{"compound": "Th3GeC", "space_group": "Cmcm", "method": "PET-OMat, quasi-harmonic to first order (on a structure that the potential relaxed and DFT didn't)", "αL (directional avg., 300 K, ML potential) [×10⁻⁶ K⁻¹]": 9.4, "thermodynamic Grüneisen parameter at 300 K computed with a machine-learned interatomic potential": 1.30, "linear thermal expansion coefficient along the a axis at 300 K from a machine-learning potential [×10⁻⁶ K⁻¹]": -4.7, "αb (300 K, MLIP) [×10⁻⁶ K⁻¹]": 25.4, "axial thermal expansivity (1/c)(dc/dT) at 300 K from an ML potential [×10⁻⁶ K⁻¹]": 7.6}
{"compound": "monoclinic Tm2Ag4Zn3", "space_group": "C2/m, #12", "method": "a learned potential, quasi-harmonic to first order, on a structure that the potential relaxed and DFT didn't", "αL (directional avg., 300 K, ML potential) [×10⁻⁶ K⁻¹]": 17.0, "MLIP-predicted mean CLTE, 300 K to 1000 K [×10⁻⁶ K⁻¹]": 17.3, "thermodynamic Grüneisen parameter at 300 K computed with a machine-learned interatomic potential": 2.05, "αV KT (300 K, ML potential) [MPa/K]": 4.56}
{"compound": "cubic NiIn", "space_group": "Pm-3m, #221", "method": "a learned potential, quasi-harmonic to first order, on a structure that the potential relaxed and DFT didn't", "αL (directional avg., 300 K, ML potential) [×10⁻⁶ K⁻¹]": 16.3, "MLIP-predicted mean CLTE, 300 K to 1000 K [×10⁻⁶ K⁻¹]": 16.7, "thermodynamic Grüneisen parameter at 300 K computed with a machine-learned interatomic potential": 2.41, "αV KT (300 K, ML potential) [MPa/K]": 6.38, "linear thermal expansion coefficient along the a axis at 300 K from a machine-learning potential [×10⁻⁶ K⁻¹]": 16.3, "αb (300 K, MLIP) [×10⁻⁶ K⁻¹]": 16.3}
{"compound": "orthorhombic Ba2Pb", "space_group": "Pnma, #62", "method": "a learned potential, quasi-harmonic to first order, on a structure that the potential relaxed and DFT didn't", "αL (directional avg., 300 K, ML potential) [×10⁻⁶ K⁻¹]": 15.1, "thermodynamic Grüneisen parameter at 300 K computed with a machine-learned interatomic potential": 0.96, "αV KT (300 K, ML potential) [MPa/K]": 0.91, "linear thermal expansion coefficient along the a axis at 300 K from a machine-learning potential [×10⁻⁶ K⁻¹]": 18.3, "αb (300 K, MLIP) [×10⁻⁶ K⁻¹]": 11.0, "axial thermal expansivity (1/c)(dc/dT) at 300 K from an ML potential [×10⁻⁶ K⁻¹]": 16.0}